| compound | symmetry | system | method | remark | result |
|---|---|---|---|---|---|
| (1 1 0)-oriented cubic SnPtGe surface | F-43m, cubic | 8.8-Å-thick slab | r2SCAN | doubtful | work function Φ 4.60 eV |
| rhombohedral Rb₂FeSe₂O₆ | R-3m, rhombohedral | - | HSE06 | - | theoretical occupied-unoccupied gap 3.918 eV; largest single-site spin moment (m_max) 3.659 μB |